Calculated properties

LaTaOF6 (P2_1)
functional: r2SCAN meta-GGA
net magnetic moment μ: 0.00 μB per atom

Ga10Se13 (R3)
functional: r²SCAN+rVV10
net magnetic moment μ: 0.00 μB per atom

Gd16Si7O36(AsO4) (P1)
functional: r2SCAN meta-GGA
remark: the magnetic order is undecided
net magnetic moment μ: 0.02 μB per atom

PbSn4O10 (P4_2/mnm)
functional: r²SCAN+rVV10
net magnetic moment μ: 0.00 μB per atom

KBa2Pu2O6F (Cmc21)
functional: r²SCAN+rVV10
remark: the magnetic order is undecided
net magnetic moment μ: 0.00 μB per atom

ScWN3 (C2/c)
functional: MS2
net magnetic moment μ: 0.00 μB per atom

AcNb4C4 (I4/m)
functional: r2SCAN meta-GGA
net magnetic moment μ: 0.00 μB per atom

ZnAlON (Pca2_1)
functional: r2SCAN meta-GGA
net magnetic moment μ: 0.00 μB per atom

Ba3W2O9 (R-3c)
functional: r2SCAN meta-GGA
net magnetic moment μ: 0.00 μB per atom

MoSiSb (P4/nmm)
functional: r2SCAN meta-GGA
net magnetic moment μ: 0.00 μB per atom

Gd10Lu3Sc3O24 (R-3)
functional: r2SCAN meta-GGA
remark: the magnetic order is undecided
net magnetic moment μ: 0.00 μB per atom

Na3Sc7Zr3S15 (Cm)
functional: r2SCAN meta-GGA
net magnetic moment μ: 0.00 μB per atom

MgAlB6 (Cmce)
functional: r2SCAN meta-GGA
net magnetic moment μ: 0.00 μB per atom

Cs3Bi5O9 (P31m)
functional: r²SCAN+rVV10
net magnetic moment μ: 0.00 μB per atom

Ta6W5Sb2 (P4/mmm)
functional: r2SCAN meta-GGA
net magnetic moment μ: 0.00 μB per atom

Ba2LaReO6 (I4/m)
functional: r2SCAN meta-GGA
net magnetic moment μ: 0.00 μB per atom

CaInPTe (P63mc)
functional: r²SCAN+rVV10
net magnetic moment μ: 0.00 μB per atom

Mn2Pd9I (P-4m2)
functional: r2SCAN meta-GGA
remark: the magnetic order is undecided
net magnetic moment μ: 0.00 μB per atom

Bi2Si3O9 (P6_3/m)
functional: HSE06 hybrid DFT
net magnetic moment μ: 0.00 μB per atom

MgZn3Se4 (P-43m)
functional: r2SCAN meta-GGA
net magnetic moment μ: 0.00 μB per atom

HgNb6S14 (P1)
functional: r²SCAN+rVV10
remark: the magnetic order is undecided
net magnetic moment μ: 0.00 μB per atom

ThGe (Fm-3m)
functional: r²SCANh
net magnetic moment μ: 0.00 μB per atom

Zr6Ga2C3Bi2 (P-3m1)
functional: r²SCAN+rVV10
net magnetic moment μ: 0.00 μB per atom

Ga2Al8As5P5 (P1)
functional: HSE06 hybrid DFT
net magnetic moment μ: 0.00 μB per atom

ZrGeSb (P4/nmm)
functional: r2SCAN meta-GGA
net magnetic moment μ: 0.00 μB per atom

Cs2Hg3Te4 (Ibam)
functional: r²SCAN+rVV10
net magnetic moment μ: 0.00 μB per atom

BiHf3N2 (P6_3/mmc)
functional: r2SCAN meta-GGA
net magnetic moment μ: 0.00 μB per atom

Hg4CdTe5 (I-4)
functional: r²SCAN+rVV10
net magnetic moment μ: 0.00 μB per atom

Sr3As4 (Fdd2)
functional: r²SCAN+rVV10
net magnetic moment μ: 0.00 μB per atom

CsKHf4Sb4ON (P4/mmm)
functional: r2SCAN meta-GGA
net magnetic moment μ: 0.00 μB per atom

Ti3Au4C2 (P63/mmc)
functional: r2SCAN meta-GGA
net magnetic moment μ: 0.00 μB per atom

Cu8HgCd15In7BS32 (P1)
functional: r²SCANh
net magnetic moment μ: 0.00 μB per atom